NaCl-type MgO with 4 Ga on Mg sites and 2 vacant Mg sites in 16 formula units, lowest arrangement found, stress-free, space group C2/m, pseudocubic axes a ≤ b ≤ c by PBEsol on r2SCAN+rVV10 geometries (remark: not checked against measurements) → average BEC of Mg along a 2.03 e, average Born effective charge of Mg along the b axis 2.03 e, average Born effective charge of Mg along the c axis 1.94 e, average BEC of Ga along a 2.83 e, average Born effective charge of Ga along the b axis 2.86 e, average Born effective charge of Ga along the c axis 3.37 e